DFT results

formula	space group	case	functional	remark	result	experiment
CuFe2O4	I41/amd	-	PW91	-	average DOS within approximately ±0.4 eV of the Fermi level 0.752 states/eV per atom; spin polarization near EF -89.28 %; maximum site-projected spin moment 1.385 Bohr magnetons	-
monoclinic ordered ZrGe0.5Si1.5N4	Pm	-	MACE-MPA-0 (machine-learned potential)	-	ΘD (elastic) 514.1 K	-
Co2GaAl2	P3m1	-	DFT (PBEsol)	-	calculated bandgap energy 0.0 eV	-
Co6NiPtSi8	R3	-	GFN1-xTB (tight binding)	-	volume per atom 12 Å³ per atom	-
trigonal SrMg2N2	P-3m1	(11-20)-oriented surface, 5.5 Å thick film	HSE06 hybrid DFT	-	CBM depth below vacuum 2.9 eV	-
monoclinic ordered Sn0.2Si0.3Ge0.5	Cm	Bi-on-Sn substitution (site 2 of 2), on 1 of 6 sublattice sites	DFT (PBE)	doubtful	energy of substitution 0.8 eV	-
monoclinic ordered In0.2Ga0.2Al0.6Sb	Cm	-	LAK	doubtful: it includes the strain energy of another functional's geometry	ΔH_mix relative to Ga2Al3Sb5 (Imm2) and In2Al3Sb5 (Imm2) 2.261 meV per atom	-
cubic FeAl	Pm-3m	(110)-oriented surface, 10.1 Å thick film	MS2	-	workfunction 4.6 eV	-
rhombohedral Pb5Sb	R32	(10-10)-oriented surface, 6.9 Å thick film	DFT (PBEsol)	-	workfunction 3.7 eV	-
rhombohedral BiSbTe3	R3m	atomically thin sheet, 2-layer stack	PBE+D3(BJ)	-	mean nearest-neighbor separation 3.051 Å; thickness between the outermost atoms 17.53 Å; mean interlayer distance 10.08 Å	-
monoclinic YSc3AlN5	Cm	neutral native N interstitial, 30-atom cell, μi = μi(pure element)	PET-OMat-S (machine-learned potential)	-	defect formation enthalpy ΔHf 1.8 eV	-
orthorhombic SnSi2Ge3	Cmc21	-	DFT (PBEsol)	-	bulk modulus B 71 GPa	-
rhombohedral Hf4N3	R3m	B-on-N substitution (site 1 of 3), x_B = 16.7%	DFT (PBEsol)	doubtful: the average over energy may be far from the value at the Fermi level itself, and can even change the other way	average DOS within approximately ±0.4 eV of the Fermi level 0.517 states/eV per atom	-
hexagonal CaAgAs	P63/mmc	(11-20)-oriented surface, 4.4 Å thick film	PBE+D3(BJ)	doubtful: it includes the strain energy of another functional's geometry	E_surf 1.1 J/m^2	-
tetragonal HgBa2CuO4	P4/mmm	Au-on-Cu substitution, on 1 of 4 sublattice sites	r2SCAN meta-GGA	-	average DOS within approximately ±0.4 eV of the Fermi level 0.102 states/eV per atom	-
rhombohedral InCu3O2	R-3m	(0001)-oriented surface, 6.5 Å thick film	r2SCAN meta-GGA	-	CBM depth below vacuum 3.8 eV	-
tetragonal CeGa2Al2	I4/mmm	-	DFT (PBE)	-	net spin moment 0.1 Bohr magnetons per atom	-
IrV	-	(110) film, about 8 Å thick	r2SCAN meta-GGA	-	workfunction 4.9 eV	-
hexagonal Na3As	P63/mmc	neutral Na antisite on the As site, in the sodium-rich limit, using a cell of 24 atoms	DFT (PBE)	doubtful: it includes the strain energy of another functional's geometry	defect formation enthalpy ΔHf 1.9 eV	-
orthorhombic Sb2Se3	Pnma	atomically thin sheet, 2-layer stack	rSCAN	-	CBM depth below vacuum 4.2 eV	Sb2Se3 (Pnma): electron affinity 4.15 eV
YAs	-	slab model of the (001) surface, film thickness ~12 Å	DFT (PBEsol)	-	calculated bandgap energy 0.0 eV	-
monoclinic ordered GaP0.8As0.2	Cm	Ge-on-Ga substitution (site 2 of 5), on 1 of 15 sublattice sites	rSCAN	doubtful: it includes the strain energy of another functional's geometry	energy of substitution 2.0 eV	-
1T-HfS2	P-3m1	sheet, 3 layers	PBE0@PBE	-	CBM depth below vacuum 4.5 eV	-
orthorhombic ordered In0.5Al0.5N	Pna21	(100)-oriented surface, 8.6 Å thick film	HSE06@PBE	-	calculated Eg^dir 2.134 eV	In0.5Al0.5N (alloy, wurtzite, P63mc): optical gap 2.56 eV (film, sputtered on sapphire, degenerate n-type 10^20-10^21 cm-3, Burstein-Moss shifted)
K3Na2Cl5	Immm	(010) surface, 9.1 Å film	DFT-LDA	-	valence band maximum below the vacuum level 6.5 eV	-
MoSi2-type OsAl2	-	Hg-on-Al substitution, biaxial ε∥ = -1.6% on (001), doping level 1/32	DFT (PBE)	-	calculated widest band gap in the vicinity of the Fermi level 0.242 eV; calculated electronic gap between occupied and empty levels 0.000 eV	-
ordered Ga0.5Al0.5N	-	slab model of the (110) surface, t_film ≈ 8 Å, surface ∥ parent {100}_cubic, outermost Al → B	DFT-LDA	-	workfunction 5.4 eV	-
rock-salt HfC	-	neutral vacant C site, in the hafnium-rich limit, using a cell of 32 atoms	DFT-LDA	-	defect formation enthalpy ΔHf -0.6 eV	-
trigonal ordered W0.5Mo0.5SSe	P3m1	Fe-on-Mo substitution, on 1 of 4 sublattice sites	DFT-LDA	-	total magnetic moment per cell 2 Bohr magnetons; maximum site-projected spin moment 1.743 Bohr magnetons	-
rhombohedral Ti2CN	R-3m	F-on-N substitution, on 1 of 7 sublattice sites	r2SCAN meta-GGA	-	a 3.036 Å; lattice constant c 14.95 Å; average bond length at the dopant site (6 nearest neighbors) 2.301 Å; change in average atomic volume 1.487 %	-
Ga2TeSe	-	neutral Te vacancy (site 3 of 3) in a sheet, 36-atom cell, from the pure elements	revPBE+D3(BJ)	doubtful: it includes the strain energy of another functional's geometry	defect formation enthalpy ΔHf 2.2 eV	-
cubic Ag3W	Fm-3m	-	SevenNet-0 (machine-learned potential)	-	heat of formation 0.8 eV per atom	-